First-principles data

Formula, Space group, System, Functional, Remark, Result
h-BN, P63/mmc, "B on N's site, net spin 1 μB at charge +1 and 0 μB at charge 0", r²SCAN, from an extrapolated curve; such values missed their lab check, Franck–Condon relaxation energy in charge state +1 after a vertical transition from charge state 0 0.63 eV
α-Al2O3, R-3c, "Au on Al's site, net spin 1 μB at charge -1 and 0 μB at charge -2", DD-r2SCAN, such values missed their lab check, "Franck–Condon relaxation energy in charge state -1 after a vertical transition from charge state -2 1.57 eV; Huang–Rhys factor for lattice relaxation after the charge-state change -2 → -1, evaluated in charge state -1 66; ħΩ (charge -1, -1/-2 configuration coordinate) 19 meV; Franck–Condon relaxation energy in charge state -2 after a vertical transition from charge state -1 1.89 eV; Huang–Rhys factor for lattice relaxation after the charge-state change -1 → -2, evaluated in charge state -2 87; ħΩ (charge -2, -1/-2 configuration coordinate) 18 meV"
HfZrO4, Pc, "Sb on Hf's site, net spin 1 μB at charge -2 and 0 μB at charge -3, in a metastable form at charge -2", r²SCAN, one charge is never the lowest (negative U); the same atoms are lower as another defect; such values missed their lab check, "Franck–Condon relaxation energy in charge state -2 after a vertical transition from charge state -3 0.90 eV; Huang–Rhys factor for lattice relaxation after the charge-state change -3 → -2, evaluated in charge state -2 43; ħΩ (charge -2, -2/-3 configuration coordinate) 16 meV; Franck–Condon relaxation energy in charge state -3 after a vertical transition from charge state -2 1.14 eV; Huang–Rhys factor for lattice relaxation after the charge-state change -2 → -3, evaluated in charge state -3 47; ħΩ (charge -3, -2/-3 configuration coordinate) 20 meV"
B4 ZnO, -, "complex formed by copper incorporated on the zinc sublattice and the zinc vacancy (Cu_{Zn}–V_{Zn}), net magnetization 4 μB (q = +1), 3 μB (q = 0)", HSE06, the spin is unsure; such values missed their lab check, "Franck–Condon relaxation energy in charge state +1 after a vertical transition from charge state 0 0.54 eV; Huang–Rhys factor for lattice relaxation after the charge-state change 0 → +1, evaluated in charge state +1 17; ħΩ (charge +1, +1/0 configuration coordinate) 23 meV; Franck–Condon relaxation energy in charge state 0 after a vertical transition from charge state +1 0.72 eV; Huang–Rhys factor for lattice relaxation after the charge-state change +1 → 0, evaluated in charge state 0 21; ħΩ (charge 0, +1/0 configuration coordinate) 29 meV"